DFT results

compound	symmetry	method	C11 [GPa]	C12 [GPa]	C13 [GPa]	C33 [GPa]	C44 [GPa]	C14 [GPa]
CaMg2BiAs	P3m1, #156	r2SCAN+rVV10	90.8	32.2	24.2	81.1	35.9	1.8